{"formula": "CdI2", "case": "Tl substituting for Cd in a sheet, 1 in 12", "xc": "PET-OMat-S (machine-learned potential)", "substitution energy [eV]": 0.6}
{"formula": "cubic TaRu₃", "sg": "Pm3̄m, cubic", "case": "vanadium incorporated on the Ta sublattice, 1 out of 8", "xc": "DFT (PBEsol)", "substitution energy [eV]": 0.5}
{"formula": "tetragonal Hg₅In₂Te₈", "sg": "I4̄m2, tetragonal", "case": "Ag_Hg center (site 1 of 2), 1 out of 10", "xc": "PET-MAD-S 1.6 (machine-learned potential)", "substitution energy [eV]": 0.5}
{"formula": "orthorhombic SnGe₂N₄", "sg": "Imma, orthorhombic", "case": "O_N center (next to 3 Ge and 1 Sn), 1 out of 16", "xc": "DFT (PBE)", "remark": "doubtful: it includes the strain energy of another functional's geometry", "substitution energy [eV]": -2.1}